{"formula": "AgPdZr(11-20)", "sg": "P6₃/mmc", "case": "9.4 Å film", "xc": "r2SCAN+SOC", "density of states N(E) averaged over approximately E_F ± 0.2 eV [states/eV per atom]": 0.859}
{"formula": "RbHS (rubidium hydrogen sulfide)", "sg": "R3m", "case": "(11-20) facet, 7.7 Å film", "xc": "optB86b-vdW", "ionization energy [eV]": 4.64}
{"formula": "K₂SeSO₈", "sg": "P1", "xc": "PBEsol", "G_Hill [GPa]": 9.02, "E_VRH [GPa]": 22.91, "highest Γ-point phonon frequency of the simulation cell [cm-1]": 1220, "ΔH_mix relative to KSO₄ (P-1) and KSeO₄ (P-1) [meV atom⁻¹]": 2.330, "Hill-averaged Poisson ratio": 0.270, "polycrystalline P-wave velocity [km s⁻¹]": 3.288}
{"formula": "CrTa₂(0 0 1)", "sg": "I4/mmm", "case": "19.3 Å film", "xc": "LDA", "remark": "doubtful: it includes the strain energy of another functional's geometry", "γ_surf [J m-2]": 2.90}